First-principles data

- YLuS2Te (C2): hybrid DFT (HSE06) calculated band gap 2.55 eV
- Cu2SnS2Se (Cmc21), (110) slab, 17.3 Å film: DFT (r2SCAN) (remark: doubtful: the gap is so narrow that the bands may be crossed or inverted) calculated band gap 0.14 eV
- CsRbCa2As2 (P4mm): hybrid DFT (HSE06) calculated band gap 1.97 eV
- Ta4WC5, thin (100)-oriented layer, about 14 Å thick ({211} on the underlying cubic axes): hybrid DFT (HSE06) calculated band gap 0.00 eV